{"compound": "D019 InTi₃", "method": "HSE06 hybrid DFT", "density of electronic states g(E) within roughly 0.2 eV on either side of the Fermi level [states/eV per atom]": 0.443}
{"compound": "AuBe5-type Ni₅U", "system": "+2% biaxial strain in the (001) plane", "method": "GGA-PBEsol", "volume per atom [Å³/atom]": 12.6}
{"compound": "C₄H₅F₂NO₂", "space_group": "P2₁/c, No. 14", "method": "rVV10", "remark": "doubtful", "reciprocal of the direction-averaged inverse hole effective mass [m_0]": 8.150}
{"compound": "GaAl₅Pd₃Ru₃", "space_group": "Cmm2, No. 35", "method": "r2SCAN meta-GGA", "formation enthalpy [eV/atom]": -0.85}
{"compound": "Pd₈Zr", "space_group": "I4/mmm, No. 139", "method": "r2SCAN+rVV10", "density of electronic states g(E) within roughly 0.2 eV on either side of the Fermi level [states/eV per atom]": 0.858}
{"compound": "FePd2Ni5", "space_group": "I4/mmm", "system": "at 1.5 GPa", "method": "r2SCAN meta-GGA", "density of electronic states g(E) within roughly 0.2 eV on either side of the Fermi level [states/eV per atom]": 0.694, "spin polarization P close to the Fermi level [%]": -55.14, "largest local spin magnetic moment μ_spin [μB]": 3.117}
{"compound": "GeSnS2Se2", "space_group": "Cm", "method": "rVV10", "formation enthalpy [eV/atom]": -0.26}
{"compound": "RhLiCs₂F₆", "space_group": "Fm3̄m, No. 225", "method": "DFT-LDA", "lowest ω_opt(Γ) (< 0 if imaginary) [cm^-1]": 80.76}
{"compound": "Ge2Sn3ZnO6", "space_group": "P4mm", "system": "at 1 GPa", "method": "r2SCAN meta-GGA", "calculated direct band gap [eV]": 1.345}
{"compound": "PbCd6Te7", "space_group": "R3m", "method": "GGA-PBEsol", "reciprocal of the direction-averaged inverse hole effective mass [m_0]": 0.297}
{"compound": "Mn₃Nb₂Zr", "space_group": "I4/mmm, No. 139", "method": "BEEF-vdW", "formation enthalpy [eV/atom]": -0.13}
{"compound": "Pd4Cu3Sn2", "space_group": "C2/m", "system": "-1% biaxial strain in the (100) plane", "method": "r2SCAN meta-GGA", "volume per atom [Å³/atom]": 14.8}